DFT results

[r2SCAN+SOC] ordered Ta1.5Nb1.5Pt (R32, rhombohedral), neutral Nb vacancy, 32-atom cell, μ_i = μ_i(pure element) (remark: doubtful: it includes the strain energy of another functional's geometry): formation energy E_f = 2.4 eV
[LAK] SnGe (F-43m): density of states within about 0.4 eV of the Fermi energy = 0.038 states/eV per atom
[BLYP] LaMo2Si2C (P4/mmm, tetragonal): density of states within about 0.4 eV of the Fermi energy = 0.536 states/eV per atom
[r2SCAN+rVV10] CaGa2P2O7 (R32, rhombohedral) (remark: doubtful: it includes the strain energy of another functional's geometry): enthalpy of formation = -2.2 eV/atom
[PET-OMat-S (machine-learned potential)] Ag6ZnSn2 (Immm, orthorhombic): mean atomic volume = 20 A^3/atom
[vdW-DF3-opt1] kesterite-type Cu2ZnGeTe4, Cd at the Cu position (site 2 of 2), 25% Cd substitution: theoretical max. energy gap near E_F = 0.389 eV, theoretical energy gap between occupied and unoccupied states = 0.000 eV
[hybrid DFT (HSE06)] FeP4, (110) thin film, t ≈ 9 Å, outermost P atoms replaced with As: theoretical lowest direct band-gap energy E_dir = 1.687 eV
[hybrid DFT (HSE06)] CaMgCu (Pbcm), (100) surface, 5.7 Å film: vacuum work function = 2.9 eV